{"compound": "orthorhombic NbO4Si", "space_group": "Pmmn", "method": "HSE06", "computed electronic band gap [eV]": 1.88}